DFT (r2SCAN) predicts that V3NiP2 (Pm) has a V 3d partial density of states at the Fermi level per eV per V atom of 1.02, a Ni 3d partial density of states at the Fermi level per eV per Ni atom of 0.44 and a P 3p partial density of states at the Fermi level per eV per P atom of 0.083.
DFT (r2SCAN) predicts that YCo2NiB (P4/mmm) has an Y 4d partial density of states at the Fermi level per eV per Y atom of 0.067, a Co 3d partial density of states at the Fermi level per eV per Co atom of 0.21, a Ni 3d partial density of states at the Fermi level per eV per Ni atom of 0.11 and a B 2p partial density of states at the Fermi level per eV per B atom of 0.058.
DFT (r2SCAN) predicts that Y2MgSn (P4/mmm) has an Y 4d partial density of states at the Fermi level per eV per Y atom of 0.83, a Sn 5s partial density of states at the Fermi level per eV per Sn atom of 0.015 and a Sn 5p partial density of states at the Fermi level per eV per Sn atom of 0.19.
DFT (r2SCAN) gives MnPd4Au4 (I4/mmm) a Mn 3d partial density of states at the Fermi level per eV per Mn atom of 0.13, a Pd 4d partial density of states at the Fermi level per eV per Pd atom of 0.34 and an Au 5d partial density of states at the Fermi level per eV per Au atom of 0.095.
r²SCAN+rVV10 gives Te (tellurium) (Pnnm) a Te 5s partial density of states at the Fermi level per eV per Te atom of 0.015 and a Te 5p partial density of states at the Fermi level per eV per Te atom of 0.45.
DFT (r2SCAN) gives La4YSc (Cmmm) a La 5d partial density of states at the Fermi level per eV per La atom of 0.98, a La 4f partial density of states at the Fermi level per eV per La atom of 0.11, an Y 4d partial density of states at the Fermi level per eV per Y atom of 0.84 and a Sc 3d partial density of states at the Fermi level per eV per Sc atom of 0.89.
DFT (r2SCAN) gives Ni6GeAs (P4/mmm) a Ni 3d partial density of states at the Fermi level per eV per Ni atom of 0.60, a Ge 4s partial density of states at the Fermi level per eV per Ge atom of 0.016, a Ge 4p partial density of states at the Fermi level per eV per Ge atom of 0.18, an As 4s partial density of states at the Fermi level per eV per As atom of 0.024 and an As 4p partial density of states at the Fermi level per eV per As atom of 0.49.
r²SCAN+rVV10 gives CoRh2Te6 (C2/m) a Co 3d partial density of states at the Fermi level per eV per Co atom of 0.53, a Rh 4d partial density of states at the Fermi level per eV per Rh atom of 0.37, a Te 5s partial density of states at the Fermi level per eV per Te atom of 0.015 and a Te 5p partial density of states at the Fermi level per eV per Te atom of 0.52.